Calculated properties

Task: estimate the PBEsol on HSE06 geometries result for Ga(Ti) in rutile titanium dioxide (No. 136) (charge +1, spin 1, about Cs symmetry, nucleus: Ti with 6 O at 1.84 to 2.13 Å, 2.13 Å from the atom with the most spin, mean of 2 alike).
Answer: isotropic part of the ⁴⁷Ti hyperfine tensor 1.08 MHz, anisotropic HFCC b(⁴⁷Ti) in A∥ = A_iso + 2b -0.08 MHz, ⁴⁷Ti quadrupolar coupling constant -9.09 MHz and spin-up minus spin-down electron count in the atom's Voronoi cell -0.022 electrons

Task: estimate the HSE06 result for a nearest-neighbor Ti(In)–V(In) pair in cubic indium oxide (charge -1, spin 1/2, on the In site with 6 O at a mean 2.18 Å and the In site with 6 O at a mean 2.19 Å, about C1 symmetry, nucleus: Ti with 6 O at 1.82 to 2.22 Å, part of the defect, 5.28 Å from the atom with the most spin) (remark: transition-metal guests' couplings missed their lab check; this charge is never the stable one).
Answer: isotropic part of the ⁴⁷Ti hyperfine tensor 0.02 MHz and anisotropic HFCC b(⁴⁷Ti) in A∥ = A_iso + 2b -0.03 MHz

Task: estimate the r²SCAN on HSE06 geometries result for Ti(i) in monoclinic hafnium oxide (charge -1, spin 1/2, about C1 symmetry, nucleus: Ti with 6 O at 2.05 to 2.64 Å and 3 Hf at 2.51 to 2.79 Å, part of the defect and with the most spin) (remark: transition-metal guests' couplings missed their lab check; much of the isotropic part may be the PAW potential's error; the orbital term is left out, and may be large; in a test radical the isotropic part was over 25% off the all-electron value).
Answer: isotropic part of the ⁴⁷Ti hyperfine tensor -31.2 MHz

Task: estimate the PBEsol on HSE06 geometries result for a nearest-neighbor Ti(Si)–V(Si) pair in 4H-silicon carbide (4H polytype, charge -3, spin 1/2, on the hexagonal site of Si and the quasi-cubic site of Si, about C1 symmetry, nucleus: Ti with 4 C at 1.85 to 2.19 Å, part of the defect, 4.32 Å from the atom with the most spin) (remark: transition-metal guests' couplings missed their lab check).
Answer: isotropic part of the ⁴⁷Ti hyperfine tensor 0.03 MHz and anisotropic HFCC b(⁴⁷Ti) in A∥ = A_iso + 2b -0.17 MHz